Calculated properties

Calculations on beta-GaN with revPBE yield a bulk modulus of 175 GPa. In experiments on GaN (P63mc), the bulk modulus is 200 GPa (recommended rounded value).
Calculations on Ga3AlPSb3 [Cm] with PET-OMat-S (machine-learned potential) yield a bulk modulus of 51 GPa.
Calculations on Cd5S2SeTe2 [R3m] with SevenNet-l3i5 (machine-learned potential) yield a bulk modulus of 41 GPa.
With SevenNet-0 (machine-learned potential), we obtain for Cd3MgZn2S4Se2 [P3m1] a bulk modulus of 53 GPa.
Calculations on Sn2GeSi [R-3m, rhombohedral] with PET-OMAD-S (machine-learned potential) yield a bulk modulus of 52 GPa.
With MACE-MPA-0 (machine-learned potential), we obtain for Zr3HfCr2N6 [P-62m, hexagonal] a bulk modulus of 182 GPa.
Calculations on In4AlAs5 [R3m, rhombohedral] with PET-OMAD-S (machine-learned potential) yield a bulk modulus of 55 GPa.
With DFT-PBE, we obtain for Mg2CdZnS4 [P3m1, trigonal] a bulk modulus of 57 GPa.
With PET-OMat-S (machine-learned potential), we obtain for In3GaSb4 [Pm, monoclinic] a bulk modulus of 37 GPa.
With PET-OMat-S (machine-learned potential), we obtain for Nb2Cr2CN [P4mm] a bulk modulus of 256 GPa.
Calculations on WMoN2 [Pmm2] with PET-OMat-S (machine-learned potential) yield a bulk modulus of 353 GPa.
With MACE-MPA-0 (machine-learned potential), we obtain for VCrB4 [Immm] a bulk modulus of 269 GPa.
With MACE-MPA-0 (machine-learned potential), we obtain for Sc3Hf3FeTe2 [Amm2, orthorhombic] a bulk modulus of 76 GPa.
Calculations on Nb2CrMnP2 [Pmn21, orthorhombic] with MACE-MPA-0 (machine-learned potential) yield a bulk modulus of 227 GPa.
With rigid-ion Morse (force field), we obtain for SnGeO4 [Cmmm, orthorhombic] a bulk modulus of 247 GPa.
With GFN1-xTB (tight binding), we obtain for SnSi9Ge2 [Fmm2] a bulk modulus of 76 GPa.